DFT results

When the point defect Crᵢ in Ge (germanium) (at the measured lattice, charge +1, spin 5/2, about Td symmetry, nucleus: Ge with 4 Ge at 2.45 to 2.51 Å and 1 Cr at 2.86 Å, 2.86 Å from the atom with the most spin, mean of 6 alike) is calculated with HSE (remark: the isotropic part lacks core polarization), the ⁷³Ge isotropic HF parameter a is -1.35 MHz and the ⁷³Ge axial hyperfine parameter b (defined by A∥ = a + 2b) is -0.59 MHz. When the N₂O* → NO* + N* step on the (0001) facet of Ru precovered with 0.6 p-cymene per nm² (1.59 nm² cell, cymene: p-cymene) is calculated with rev-vdW-DF2 (remark: this method missed its lab check on clean surfaces' barriers), the transition-state energy relative to the adsorbed reactant is 0.08 eV and the activation barrier for the back reaction starting from separately adsorbed products is 2.34 eV. When the point defect Ir_Zn in ZnO (zinc oxide) (charge 0, spin 3/2, about C3v symmetry, nucleus: Zn with 4 O at 1.97 Å, 3.31 Å from the atom with the most spin, mean of 3 alike) is calculated with HSE, the zinc-67 nuclear quadrupole coupling constant (NQCC) is 3.78 MHz, the ηQ is 0.04, the Voronoi atomic spin population ρ is 0.004 electrons and the d-projected spin magnetization within the atom's PAW sphere is 0.002 electrons. We ran ωB97X-D3(BJ) on TaH₃F₂ + SiH₄ → TaH₄F + SiH₃F (gas-phase ligand exchange) and found that its length of the newly formed Ta–H bond in the first product is 1.76 Å, its MBO of the newly formed Ta–H bond in product 1 is 0.97, its q_Hirshfeld(Ta) in product 1 is 0.68 e, its length of the newly formed Si–F bond in the second product is 1.61 Å, its Mayer bond order (MBO) of the newly formed Si–F bond in the second product is 1.06 and its Hirshfeld (stockholder) charge on the second product's Si atom is 0.43 e. We ran DD-RSH-CAM on the point defect Mnᵢ in Zn₄SeS₃ [P4̄3m, no. 215] (atomically ordered alloy) (remark: a lower state may be missing; this method missed its lab check on levels) and found that its zero-phonon line for hole capture in charge state +1 is 3.01 eV, its relaxation energy for hole capture in charge state +1 is 1.16 eV, its average phonon energy ⟨ħω⟩ for hole trapping at a defect of charge +1 is 24 meV, its lower bound on the Huang–Rhys factor S for hole capture in charge state +1 is 49.0, its classical nonradiative hole-trapping barrier (defect charge +1 before capture) is 0.75 eV and its luminescence peak if a centre of charge +1 captures a hole radiatively is 1.86 eV. We ran r2SCAN on r2SCAN+rVV10 geometries on a surface O atom (bonded to Si, and to Zn of the adsorbate; 0.5 Å below the adsorbate-free surface's top heavy atom; one of 2 alike) beside the adsorbed product of the step O-H* + O-ZnMe* → (O)2Zn* + CH4 (earlier: ZnMe2 binds at O-H and loses Me as CH4) on a-SiO₂ with OH coverage of 4.1 nm⁻² (adsorbed at a surface density of 0.69 × 10¹⁴ per cm²) (remark: one small patch, and a learned potential made the glass; the surface is metastable, as it has a lower form; the product may have lower forms) and found that its ground-state q_Bader(O) is -1.45 e, its Bader charge of O with the core hole (hole charge included) is -0.81 e and its highest minus lowest initial-state O 1s core-level shift (CLS) among like atoms is 0.06 eV. When Nb-site Cu impurity at the edge dislocation (b = 1/2⟨111⟩) in Nb (niobium) [Im3̄m, no. 229] (b = 1/2⟨111⟩, line direction ⟨112⟩, slip plane (110), defect spacing of 8.0 Å along the line) is calculated with GGA-PBEsol (remark: the same calculation in r2SCAN missed its lab check in other metals), the binding energy to the dislocation (positive = attractive) is 0.58 eV. We ran HSE on Nb on In's site in InAlP2 [P-4m2] (with the pure elements as reservoirs) (remark: a hybrid suits this metal reservoir poorly; not checked against measurements) and found that its defect formation energy E^f for a mid-gap Fermi level is 1.07 eV, its thermodynamically stable charge state at EF = E_VBM + Eg/2 is 0.00 e, its defect formation energy at the valence band maximum (q = +2) is 0.08 eV, its defect formation energy at the valence band maximum (q = +1) is 0.20 eV, its defect formation energy at the valence band maximum (q = 0) is 1.07 eV and its defect formation energy at the valence band maximum (q = -1) is 3.23 eV.